{"compound": "ordered PdSe0.25S0.75", "space_group": "P-1, triclinic", "method": "DFT-PBEsol", "mixing enthalpy with respect to P42/m PdSe and P42/m PdS [meV atom⁻¹]": 2.930}
{"compound": "ordered PdSe0.5S0.5", "space_group": "P42, tetragonal", "method": "OFR2", "remark": "doubtful: it includes the strain energy of another functional's geometry", "mixing enthalpy with respect to P42/m PdSe and P42/m PdS [meV atom⁻¹]": 22.51}